Simulation summary

MACE-MPA-0+D3(BJ) (machine-learned potential) run on NaLi₃Cl₃Br (space group Pm-3m) finished: ΔE_mix vs. Pm-3m Li₄Cl₃Br and Pm-3m Na₄Cl₃Br = 15.72 meV/atom, Hill-averaged Poisson ratio = 0.240, polycrystalline P-wave velocity = 5.128 km/s, transverse acoustic velocity vT in polycrystalline form = 2.999 km/s, elastic Debye temperature θD = 374.1 K
r2SCAN+D3(BJ) run on Na₂Li₂Cl₃Br (space group P4/mmm) (remark: doubtful: the cell and its end members may not have kept one structure) finished: ΔE_mix vs. Pm-3m Li₄Cl₃Br and Pm-3m Na₄Cl₃Br = 26.34 meV/atom